Simulation summary

In5Ga3N8 [C222] was studied in HSE06, where its calculated smallest direct gap equals 1.321 eV and its median of the energy distribution of optical transitions equals 6.604 eV. Rb4AgH5 [R-3m] (on the lattice of Rb4KH5) was studied in HSE06, where its calculated smallest direct gap equals 2.467 eV. C6H6N2O2Te [P-1] (at 1.5 GPa) was studied in r2SCAN+D4+SOC, where its calculated smallest direct gap equals 2.266 eV. Within HSE06+D3(BJ), SO2 [P1] is found to have a calculated smallest direct gap of 4.564 eV. BaMgAg2V2O8 [P-3] was studied in r2SCAN, where its calculated smallest direct gap equals 3.194 eV. Cd2LuSbO6 [C2/m] (on the lattice of Ca2LuSbO6) was studied in AM05, where its calculated smallest direct gap equals 1.471 eV. CsSe3 [P-1] was studied in r2SCANh, where its calculated smallest direct gap equals 1.579 eV. BaPbTiSe4 [P21/m] was studied in HSE06, where its calculated smallest direct gap equals 2.617 eV. GeAs4STe6 [P-3m1] (+0.5% biaxial strain in the (0001) plane) was studied in HSE06, where its calculated smallest direct gap equals 0.597 eV. Within WC, MgGeAs2 [I-42d] (at 0.5 GPa) is found to have a calculated smallest direct gap of 0.569 eV. SrPbW2O8 [I-4] was studied in TPSS, where its calculated smallest direct gap equals 3.779 eV. P4S9 [P21/c] was studied in BEEF-vdW, where its calculated smallest direct gap equals 2.613 eV. AgAlGeS4 [I-4] (+2% uniaxial strain along [001]) was studied in TASK, where its calculated smallest direct gap equals 3.010 eV. Within HSEsol, MgCo2O4 [Fd-3m] is found to have a calculated smallest direct gap of 3.972 eV. Within HSE06, Mg7Se5Te2 [R3m] (+2% uniaxial strain along [11-20]) is found to have a calculated smallest direct gap of 2.377 eV. Within CAM-B3LYP, Cs2Ag2NiPdSe4 [Pmm2] is found to have a calculated smallest direct gap of 2.856 eV.